Simulation summary

Compound & Symmetry & System & Functional & Result \\
\hline
calcium pernitride (CaN2) & I4/mmm, tetragonal & C substitutional on N, 25% C & r²SCAN & average DOS within approximately ±0.4 eV of the Fermi level 0.351 states/eV per atom \\
ordered Ta0.5Nb0.5As0.5P0.5 & Imm2, orthorhombic & neutral P monovacancy, 36-atom cell & r²SCAN & average DOS within approximately ±0.4 eV of the Fermi level 0.283 states/eV per atom \\
face-centered cubic protactinium metal & - & substitutional Hf atom, 1 in 27 & r²SCAN & average DOS within approximately ±0.4 eV of the Fermi level 1.679 states/eV per atom \\
ordered Cd2.5Zn0.5PAs & Cmmm, orthorhombic & - & PBEsol & average DOS within approximately ±0.4 eV of the Fermi level 0.091 states/eV per atom \\
Ge3Sn & P-4m2 & - & WC & average DOS within approximately ±0.4 eV of the Fermi level 0.083 states/eV per atom \\
Ni3Cu3Sn2 & Pm & Cd substituting for Sn (site 2 of 2), 25% Cd & WC & average DOS within approximately ±0.4 eV of the Fermi level 0.561 states/eV per atom \\
Ti3Co3SiGe2 & P-6, hexagonal & - & revPBE & average DOS within approximately ±0.4 eV of the Fermi level 0.756 states/eV per atom; spin polarisation of the electronic states near the Fermi level 4.57 %; maximum site-projected spin moment 0.235 Bohr magnetons \\
WCo2Ni2Si7 & R3m, rhombohedral & Ga substitutional on Si (next to 1 Co, 3 Ni, 3 Si and 3 W), 4.76% Ga & PBE & average DOS within approximately ±0.4 eV of the Fermi level 0.302 states/eV per atom \\